Simulation summary

Mo(NH2)(CO)2* → Mo(NH2)(CO)* + CO* on the Mo/N-terminated β-Mo2N(001) surface
functional: harmonic transition-state theory on r2SCAN+rVV10//rev-vdW-DF2
remark: the same calculation in rev-vdW-DF2 missed its lab check on barriers; the surface itself rearranges
log10 of the forward rate constant in s⁻¹ at 200 °C: 1.6
log10 of the forward rate constant in s⁻¹ at 300 °C: 3.5
log10 of the forward rate constant in s⁻¹ at 400 °C: 4.8

interstitial H in amorphous Ga-Zn oxide (Ga:Zn = 1:2), 156-atom sample no. 4
functional: HISS + transition-state theory with r2SCAN prefactors
remark: a learned potential made the glass; the activation energy is too high, to judge by measurements
activation energy of diffusion for the defect in the +1 charge state, 100–400 °C: 1.49 eV
log10 of the diffusion prefactor in cm²/s (charge +1, 100 to 400 °C): -1.3

Sc-substituted m-phase ZrO2 (P21/c) with a Sc cation fraction of 18.8% and a compensating O-vacancy fraction of 4.69%, zero external stress, random alloy modelled by one Zr26Sc6O61 SQS
functional: r2SCAN
orientationally averaged static dielectric constant, clamped cell: 18.8
lowest principal static dielectric constant at constant strain: 16.3
intermediate principal static dielectric constant (strain-clamped): 19.3
largest eigenvalue of the static dielectric tensor at fixed strain: 20.9

the aqueous cleavage of the Si-Si bond of SiH(OH)2-SiH3 (a cluster model of silicon) by HF, 3 further explicit waters, etchant at 1 mol/L, associative path
functional: ωB97M-V/SMD//B3LYP-D4
remark: this method missed its lab check
free energy of the pre-reaction complex with respect to the isolated reactants at 25 °C: 21.3 kJ/mol
activation free energy ΔG‡ from the isolated reactants to TS1 at 25 °C (H transfer with formation of the Si-F bond): 50.6 kJ/mol
ΔG(separated reactants → intermediate adduct) at 25 °C: 45.6 kJ/mol
ΔG(25 °C) for separated reactants → TS2 (3 H transfers accompanying Si–Si cleavage): 68.4 kJ/mol
free energy of the product complex with respect to the isolated reactants at 25 °C: -120.9 kJ/mol

a-In-Zn-O (cation ratio In:Zn = 1:1), In atom (bonded to 5 O and 1 H; to 6 O without the defect; 2.03 Å from the defect) at an O vacancy holding one H (charge -1; as H on metal; the missing O was bonded to 2 In and 1 Zn; nearest metals In at 1.9 Å, Zn at 2.1 Å, In at 2.2 Å, In at 3.2 Å and Zn at 3.6 Å)
functional: r2SCAN
remark: not checked against measurements; a learned potential made the glass; the structure isn't a minimum in HSE06; it may ionize in a larger cell; metals trap two of the electrons, and in HSE06 such forms are almost never as stable as charge +1; without the cell's charged background, about 0.2 eV higher per unit of positive charge; with the core hole its sign may differ
initial-state ΔBE(In 1s) vs. the In mean in the defect-free film: -0.05 eV
initial-state ΔBE(In 1s) vs. the same atom without the defect: 0.59 eV

a-InGaZnO (In:Ga:Zn = 4:2:3), O atom (bonded to 4 In; 3.06 Å from the defect) at an O vacancy holding two H (charge +2; as one H on metal and a hydroxyl; the missing O was bonded to 3 In; nearest metals In at 2.1 Å, In at 2.5 Å, Zn at 2.8 Å, In at 2.9 Å and Zn at 3.4 Å)
functional: r2SCAN
remark: such values missed their lab check; a learned potential made the glass
NQCC C_Q for ¹⁷O: 2.12 MHz
EFG asymmetry parameter η: 0.41

dissociation step *CH2CN → *CH2 + *CN on the (100) facet of CoSi terminated by both Co and Si
functional: r2SCAN+rVV10//rev-vdW-DF2
remark: not checked against measurements; the slab's lower magnetic state isn't used
Δ_rE for separately adsorbed species: 0.18 eV

reaction Ti(CH3CH(CH3)O)(CH3C(CH3)O)* → Ti(CH3CH(CH3)O)* + CH3C(CH3)O* on Al-terminated Al3Ti(110)
functional: optB88-vdW//rev-vdW-DF2
remark: this method puts whole depositions too far uphill; the program warned about an electronic state
Δ_rE for separately adsorbed species: 1.07 eV

amorphous SiO2 film surface with an areal OH density of 4.1/nm², reaction O-H* + SiH2(NEt2)2 → O-SiH2(NEt2)* + HNEt2 (SiH2(NEt2)2 = bis(diethylamino)silane), 1.45 nm² slab cell, gas phase at 10 Pa
functional: transition-state theory on ωB97M-V//r2SCAN+rVV10
remark: not checked against measurements; one patch of a glass that a learned potential made; the reference surface relaxed to a lower form; the slab has a lower form
log10[k_des(product) (s⁻¹)] at 250 °C: 12.5

gas-phase reaction Hf(OEt)4 + HF → HfF(OEt)3 + EtOH
functional: transition-state theory on CCSD(T)//PBE0-D3(BJ)
remark: not checked against measurements; the reactants first form a complex; the barrier from the reactants' complex may be much higher
log10 of the reaction frequency per molecule (s⁻¹) in 100 Pa of co-reactant at 200 °C: 5.6
log10 of the reaction frequency per molecule (s⁻¹) in 100 Pa of co-reactant at 300 °C: 4.9
log10 of the reaction frequency per molecule (s⁻¹) in 100 Pa of co-reactant at 400 °C: 4.4

wolfram (No. 229), F–vacancy complex, vacancies in thermal equilibrium, F2 partial pressure of 1 bar, neglecting compound formation
functional: r2SCAN+rVV10 on rescaled r2SCAN geometries
remark: not checked against measurements
log10 of the fluorine solubility (atoms per host atom) at 100 °C: -33.5
log10 of the fluorine solubility (atoms per host atom) at 400 °C: -19.9
log10 of the fluorine solubility (atoms per host atom) at 800 °C: -13.4

yttrium nickel borocarbide (No. 139), cell and coordinates from the r²SCAN meta-GGA
functional: r2SCAN with spin–orbit coupling
v_F (Fermi-surface average): 4.42 ×10⁵ m/s